Simulation summary

[transition-state theory on HSE06-D3(BJ)//r²SCAN+rVV10] a-Si3N4 with 4.3 NH2/nm² and 4.3 NH/nm², reaction N-H* + Mo(NtBu)2(NMe2)2 → N-Mo(NtBu)(NHtBu)(NMe2)2* (Mo(NtBu)2(NMe2)2 = bis(tert-butylimido)bis(dimethylamido)molybdenum), surface cell area 2.33 nm², p = 10 Pa (remark: r2SCAN+rVV10 missed its lab check on sticking probabilities; a lower path may exist; its edge-sharing tetrahedra may be unusually reactive; one patch of a glass that a learned potential made; the slab has a lower form; with estimated vibrations): base-10 logarithm of the unimolecular rate constant from the adsorbed state in s⁻¹ at 250 °C = -4.6
[transition-state theory on rev-vdW-DF2//r²SCAN+rVV10] OH-terminated amorphous SiO2 (4.1 OH nm⁻²), reaction O-[C6H15Si]* + Ru(EtCp)2 → O-Ru(EtCp)* + [C6H15Si]EtCp (Ru(EtCp)2 = bis(ethylcyclopentadienyl)ruthenium) at a full inhibitor layer of butyl(dimethylamino)dimethylsilane (bound by SiMe2(nBu)(NMe2) + H* → SiC6H15* + C2H7N; 2.1 per nm²), less one molecule per cell,, surface cell area 1.45 nm², p = 10 Pa (remark: not checked against measurements; a higher saddle may lie on the way; from a constrained structure, not a true saddle; one patch of a glass that a learned potential made; the slab has a lower form; with estimated vibrations): base-10 logarithm of the unimolecular rate constant from the adsorbed state in s⁻¹ at 250 °C = -26.7